GGA-PBEsol predicts that orthorhombic Co5Cu7 in Cmmm has a magnetic moment of 0.6 Bohr magnetons per atom.

LDA predicts that a rhombohedral RhCo4(10-11) slab in R-3m (thickness t = 8.8 Å) has a magnetic moment of 1.4 Bohr magnetons per atom.

r2SCAN+rVV10 predicts that MnO in P-62m has a magnetic moment of 2.4 Bohr magnetons per atom.

GGA-PBEsol gives the (100) surface of LaNbMnGe2 in I-4m2 (4.0 Å film) a magnetic moment of 0.2 Bohr magnetons per atom.

HSE gives a monoclinic Y2FeC2(001) slab in C2/m (thickness t = 5.6 Å) a magnetic moment of 0.5 Bohr magnetons per atom.

HISS predicts that SrCuO6I in P312 has a magnetic moment of 0.2 Bohr magnetons per atom.

HISS predicts that tetragonal PdFeOTe in P4/nmm has a magnetic moment of 1.1 Bohr magnetons per atom.

TM gives tetragonal Fe2NiAs in I4/mmm a magnetic moment of 1.4 Bohr magnetons per atom.

r2SCAN+SOC gives tetragonal Ba2TbNbO6 in I4/m a magnetic moment of 0.6 Bohr magnetons per atom.

r²SCAN gives a L21 TmPd2Sn(110) slab (thickness t = 4.7 Å) (remark: doubtful: the cell isn't fully relaxed) a magnetic moment of 0.4 Bohr magnetons per atom.

r²SCAN predicts that an orthorhombic MnRh6Al5(010) slab in Cmmm (thickness t = 6.3 Å) has a magnetic moment of 0.4 Bohr magnetons per atom.

GGA-PBEsol gives a tetragonal TaRuO4(110) slab in I41md (thickness t = 9.6 Å) a magnetic moment of 0.1 Bohr magnetons per atom.